DFT results

monoclinic BaSnNb2O8 [C2/m], 119Sn Mössbauer spectrum
functional: r2SCAN
Sn isomer shift relative to CaSnO3 or SnO2: -0.04 mm/s
quadrupolar splitting for Sn: 0.39 mm/s
EFG Vzz (Sn): -4.67 ×10²¹ V/m²
Sn quadrupolar asymmetry parameter ηQ: 0.24

orthorhombic Au5Sn [Cmmm], 119Sn Mössbauer spectrum
functional: r2SCAN
Sn isomer shift relative to CaSnO3 or SnO2: 2.18 mm/s
quadrupolar splitting for Sn: -0.11 mm/s

Sc3CoGa3Sn2 [P-62m], 119Sn Mössbauer spectrum
functional: r2SCAN
Sn isomer shift relative to CaSnO3 or SnO2: 1.78 mm/s
quadrupolar splitting for Sn: 1.16 mm/s
EFG Vzz (Sn): -13.9 ×10²¹ V/m²
Sn quadrupolar asymmetry parameter ηQ: 0.00

monoclinic GaSnIrS2 [Cm], 119Sn Mössbauer spectrum
functional: r2SCAN
Sn isomer shift relative to CaSnO3 or SnO2: 1.87 mm/s
quadrupolar splitting for Sn: 2.72 mm/s
EFG Vzz (Sn): -30.1 ×10²¹ V/m²
Sn quadrupolar asymmetry parameter ηQ: 0.76